[DFT-r2SCAN] In3RhCa2 [R-3m], Ti incorporated on the Ca sublattice, 1/8 substitution: degree of spin polarisation around EF = 11.71 %
[DFT (LDA)] TiHfTaSe6 [Cm], sheet, 1 layer: mean density of states in a window of roughly ±0.2 eV centred on EF = 0.449 states/eV per atom
[rVV10] Te2Se [R3m], 2D slab, layer number N = 1: formation energy = 0.19 eV/atom
[DFT-PBEsol] Mo3TiGe8 [Pm]: mean density of states in a window of roughly ±0.4 eV centred on EF = 0.413 states/eV per atom, TiGe2–MoGe2 mixing energy (Pnma endmembers as reference) = 28.09 meV/atom
[DFT-PBEsol] SnNi5 [R32], Zn incorporated on the Ni sublattice (next to 9 Ni and 3 Sn), 1/20 substitution (remark: doubtful: the average over energy may be far from the value at the Fermi level itself, and can even change the other way): mean density of states in a window of roughly ±0.4 eV centred on EF = 1.328 states/eV per atom
[DFT-r2SCAN] AlRbS2 [Ama2], neutral S antisite on the Al site, supercell of 48 atoms: average displacement of first-nearest-neighbor atoms away from the defect site = 0.065 Å, displacement d_max of the most displaced host atom = 1.381 Å
[DFT-PBEsol] YbPd [Pm-3m], neutral Yb vacancy, 32-atom cell (remark: doubtful: the average over energy may be far from the value at the Fermi level itself, and can even change the other way): mean density of states in a window of roughly ±0.4 eV centred on EF = 8.210 states/eV per atom
[mBEEF] AlNiPdTi [F-43m], neutral Ti antisite on the Ni site, pure-element reservoirs, 32-atom supercell: E_f = 0.83 eV
[DFT-PBEsol] Hg3SnSe4(100) slab [I-42m], 12.5 Å slab: E_vac − E_VBM = 4.88 eV
[DFT-r2SCAN] MoGe2 [Pnma]: mean density of states in a window of roughly ±0.4 eV centred on EF = 0.141 states/eV per atom
[OFR2] SnInCu [P4/nmm], neutral Cu antisite on the In site, supercell of 24 atoms: mean density of states in a window of roughly ±0.4 eV centred on EF = 0.384 states/eV per atom
[DFT-HSE06] SiGe(001) slab [Fmmm], d_slab = 14.6 Å, hydrogen termination: electron affinity χ = 3.56 eV
[r2SCAN+SOC] GaCaSrSi [Amm2], W incorporated on the Ca sublattice, 1/7 substitution (remark: doubtful: it includes the strain energy of another functional's geometry): ΔE_sub = 4.32 eV
[DFT-HSE06] Al4Ga3MgSr2 [C222], Li incorporated on the Ga sublattice (5-fold site), 1/9 substitution: mean density of states in a window of roughly ±0.4 eV centred on EF = 0.231 states/eV per atom
[PBEsol0] AlBa [R-3m] (remark: doubtful): calculated largest energy gap near the Fermi level = 0.910 eV, calculated energy gap between occupied and unoccupied states = 0.910 eV
[SG4] Nb4Ba3KO12 [P4/mmm]: mean density of states in a window of roughly ±0.4 eV centred on EF = 0.227 states/eV per atom
[vdW-DF2] Zr6SiSb2(10-10) slab [P-62m], 13.0 Å slab (remark: doubtful: it includes the strain energy of another functional's geometry): γ_surf = 1.20 J/m^2
[BEEF-vdW] Fe5CoPtNi5 [Cm]: net magnetic moment μ = 1.53 μ_B/atom
[DFT-PBEsol] ZnMg3O4 [Cmmm]: K0 = 167 GPa
[DFT-PBEsol] Sc3ZnGa3Ge2 [P-62m]: formation energy = -0.60 eV/atom
[BLYP] Zn5Cu4Ba2(001) slab [C2/m], 18.7 Å slab: mean density of states in a window of roughly ±0.2 eV centred on EF = 0.476 states/eV per atom
[DFT-r2SCAN] K2LiSb [Cmcm], Zn substituting for Li, 1 in 8 (remark: doubtful): ΔE_sub = 1.21 eV
[DFT-HSE06] Bi2TbLi3 [P-3m1]: net magnetic moment μ = 1.00 μ_B/atom
[DFT-HSE06] Sn2GeSi [I212121], Sb incorporated on the Si sublattice, 12.5% Sb substitution: calculated energy gap between occupied and unoccupied states = 0.000 eV